Simulation summary

crystal & symmetry & functional & result \\
\hline
SmMgGe & I4/mmm, No. 139 & r2SCAN & crystal density 5.90 g/cm³; energy above the lowest-energy combination of other phases -20 meV/atom; DOS at E_F 0.40 per eV per atom \\
Na2ThP2 & P-3m1, No. 164 & r2SCAN & crystal density 4.60 g/cm³; crystal binding energy relative to isolated atoms 4.02 eV per atom \\
Ti12Co14Al33 & R3m, No. 160 & r2SCAN & crystal density 4.67 g/cm³; energy above the lowest-energy combination of other phases 45 meV/atom; crystal binding energy relative to isolated atoms 4.56 eV per atom; DOS at E_F 0.50 per eV per atom \\
ScGeTe3 & R-3, No. 148 & vdW-DF3-opt2 & crystal density 5.46 g/cm³; energy above the lowest-energy combination of other phases 22 meV/atom \\